Relaxed structures from a DFT study of Be on C's site next to N on C's site in C (Fd-3m)

They can include metastable forms, forms that only their symmetry keeps from distorting, and reference structures, such as a clean host or a free molecule. Many lattices were held, and may come from another functional. Learned potentials proposed many of the starting structures, and made any amorphous part.

A supercell with the defect (1 Be, 214 C and 1 N atoms, charge -1), relaxed in r2SCAN:
216
Lattice="0 0 10.6793 0 -10.6793 0 10.6793 0 0" pbc="T T T"
C 4.005 -10.235 0.445
C 7.569 -10.245 0.438
C 2.228 -8.453 0.446
C 5.787 -8.457 0.442
C 0.447 -6.672 0.446
C 4.006 -6.676 0.444
C 7.565 -6.675 0.445
C 2.224 -4.894 0.444
C 5.784 -4.897 0.445
C 9.344 -4.895 0.446
C 0.442 -3.113 0.442
C 4.003 -3.116 0.445
C 2.225 -1.335 0.445
C 9.334 -1.331 0.438
C 0.455 -10.231 0.455
C 9.347 -8.444 0.455
C 7.567 -3.129 0.459
C 5.77 -1.332 0.459
C 3.116 -9.344 1.335
C 6.679 -9.345 1.33
C 10.237 -9.342 1.341
C 1.336 -7.563 1.336
C 4.896 -7.566 1.333
C 8.455 -7.56 1.339
C 3.115 -5.784 1.335
C 6.674 -5.786 1.335
C 10.234 -5.784 1.335
C 1.334 -4.003 1.334
C 4.894 -4.005 1.335
C 8.451 -4.012 1.342
C 3.113 -2.225 1.335
C 6.671 -2.228 1.34
C 10.233 -2.22 1.33
C 1.339 -0.445 1.339
C 4.887 -0.448 1.342
C 8.454 -0.445 1.335
C 2.226 -10.234 2.226
C 5.785 -10.236 2.223
C 9.344 -10.235 2.226
C 0.447 -8.453 2.227
C 4.006 -8.455 2.224
C 7.565 -8.455 2.224
C 2.225 -6.674 2.225
C 5.785 -6.675 2.224
C 9.345 -6.673 2.226
C 0.445 -4.894 2.224
C 4.005 -4.895 2.225
C 7.565 -4.899 2.228
C 2.224 -3.115 2.224
C 5.784 -3.116 2.227
C 9.343 -3.114 2.223
C 0.445 -1.335 2.224
C 4.001 -1.334 2.228
C 7.563 -1.337 2.225
C 1.335 -9.344 3.115
C 4.895 -9.344 3.113
C 8.454 -9.344 3.115
C 3.115 -7.564 3.115
C 6.674 -7.564 3.113
C 10.234 -7.564 3.115
C 1.335 -5.784 3.115
C 4.895 -5.784 3.115
C 8.454 -5.786 3.113
C 3.115 -4.005 3.115
C 6.674 -4.005 3.116
C 10.235 -4.004 3.113
C 1.335 -2.225 3.113
C 4.894 -2.225 3.116
C 8.454 -2.225 3.115
C 3.114 -0.445 3.113
C 6.675 -0.445 3.115
C 10.234 -0.445 3.115
C 0.446 -10.235 4.004
C 4.001 -10.235 4.001
C 7.564 -10.234 4.005
C 2.224 -8.455 4.005
C 5.784 -8.454 4.002
C 9.344 -8.453 4.004
C 0.445 -6.675 4.005
C 4.005 -6.675 4.004
C 7.565 -6.671 4
C 2.225 -4.895 4.004
C 5.785 -4.894 4.005
C 9.344 -4.898 4.001
C 0.446 -3.115 4.002
C 4.006 -3.115 4.005
C 7.565 -3.116 4.005
C 2.228 -1.334 4
C 5.784 -1.335 4.005
C 9.345 -1.335 4.005
C 3.113 -9.344 4.895
C 6.672 -9.342 4.891
C 10.231 -9.347 4.896
C 1.334 -7.566 4.896
C 4.894 -7.564 4.894
C 8.451 -7.557 4.887
C 3.115 -5.784 4.894
C 6.674 -5.783 4.894
C 10.235 -5.786 4.895
C 1.335 -4.005 4.894
C 4.896 -4.003 4.896
C 8.457 -4.011 4.888
C 3.116 -2.225 4.894
C 6.678 -2.222 4.898
C 10.237 -2.227 4.891
C 1.342 -0.448 4.887
C 4.888 -0.442 4.888
C 8.454 -0.445 4.897
C 2.224 -10.236 5.785
C 5.774 -10.237 5.773
C 9.342 -10.237 5.787
C 0.442 -8.457 5.786
C 4.003 -8.454 5.784
C 7.567 -8.44 5.77
C 2.224 -6.675 5.784
C 5.784 -6.672 5.783
C 9.343 -6.676 5.785
C 0.446 -4.897 5.784
C 4.006 -4.894 5.784
C 7.565 -4.894 5.784
C 2.227 -3.116 5.783
C 5.787 -3.113 5.787
C 9.342 -3.126 5.774
C 0.46 -1.332 5.77
C 4.005 -1.335 5.784
C 7.568 -1.332 5.79
C 1.33 -9.345 6.679
C 4.891 -9.342 6.672
C 8.433 -9.335 6.663
C 3.113 -7.564 6.674
C 6.671 -7.56 6.671
C 10.233 -7.569 6.679
C 1.335 -5.786 6.674
C 4.894 -5.783 6.674
C 8.454 -5.784 6.675
C 3.116 -4.005 6.674
C 6.678 -4.001 6.677
C 10.237 -4.008 6.672
C 1.34 -2.228 6.671
C 4.898 -2.222 6.677
C 8.473 -2.229 6.67
C 10.243 -0.466 6.663
C 3.115 -0.445 6.675
C 6.669 -0.426 6.669
C 7.512 -10.172 7.511
C 9.407 -1.388 7.511
C 0.439 -10.245 7.568
C 4.005 -10.234 7.564
C 2.225 -8.455 7.564
C 9.334 -8.461 7.568
C 5.77 -8.44 7.567
C 0.445 -6.675 7.564
C 4.001 -6.671 7.565
C 7.563 -6.674 7.563
C 2.228 -4.899 7.565
C 5.784 -4.895 7.564
C 9.345 -4.894 7.564
C 0.46 -3.129 7.567
C 4.005 -3.116 7.564
C 7.568 -3.109 7.568
C 2.226 -1.337 7.563
C 5.791 -1.332 7.567
C 6.664 -9.335 8.433
C 10.243 -2.236 8.433
C 3.115 -9.344 8.454
C 10.244 -9.335 8.474
C 1.339 -7.56 8.454
C 4.887 -7.557 8.451
C 8.454 -7.564 8.454
C 3.114 -5.786 8.454
C 6.675 -5.784 8.454
C 10.234 -5.784 8.454
C 1.342 -4.012 8.451
C 4.888 -4.011 8.457
C 8.454 -4.002 8.454
C 3.115 -2.225 8.454
C 6.669 -2.23 8.473
C 1.335 -0.445 8.454
C 4.897 -0.445 8.454
Be 8.458 -0.441 8.458
C 2.227 -10.235 9.344
C 5.788 -10.237 9.341
C 4.005 -8.454 9.344
C 7.569 -8.461 9.333
C 0.455 -8.444 9.347
C 2.226 -6.673 9.344
C 5.785 -6.676 9.342
C 9.344 -6.673 9.344
C 0.446 -4.895 9.344
C 4.001 -4.898 9.343
C 7.564 -4.894 9.344
C 2.224 -3.114 9.342
C 5.774 -3.126 9.341
C 9.342 -3.112 9.342
C 0.439 -1.331 9.334
C 4.005 -1.335 9.344
N 9.409 -10.17 9.408
C 7.512 -1.388 9.407
C 1.341 -9.342 10.236
C 4.897 -9.347 10.231
C 8.474 -9.334 10.244
C 3.116 -7.564 10.234
C 6.679 -7.569 10.233
C 10.237 -7.558 10.236
C 1.335 -5.784 10.234
C 4.895 -5.786 10.235
C 8.454 -5.784 10.234
C 3.113 -4.004 10.235
C 6.672 -4.009 10.237
C 10.231 -4.003 10.231
C 1.33 -2.22 10.233
C 4.891 -2.227 10.237
C 8.433 -2.236 10.244
C 6.664 -0.466 10.243
C 3.115 -0.445 10.234
C 10.244 -0.425 10.244
